First-principles data

With r²SCAN+rVV10, we obtain for Mg2In2S5 (R3m, rhombohedral) a computed E_g of 1.41 eV.
Calculations on TiIrO4 (Cmmm, orthorhombic) with r2SCAN yield a number of electrons in occupied 3d states per Ti atom of 1.9, a centre of gravity of the occupied Ti 3d states with respect to the Fermi energy of -4.62 eV, a number of electrons in occupied 5d states per Ir atom of 6.7, a centre of gravity of the occupied Ir 5d states with respect to the Fermi energy of -3.42 eV, a number of electrons in occupied 2p states per O atom of 4.9 and a centre of gravity of the occupied O 2p states with respect to the Fermi energy of -4.71 eV.
Calculations on CoW3(PO4)6 (R3, rhombohedral) with r²SCAN+U yield a number of electrons in occupied 2p states per O atom of 5.0 and an oxygen 2p band centre (filled states only, valence band top at zero) of -4.78 eV.
With r2SCAN, we obtain for Sc2ZnIn (Fm-3m, cubic) a mean Sc Bader volume of 12.9 Å3, a mean Zn Bader volume of 24.3 Å3 and a mean In Bader volume of 31.8 Å3.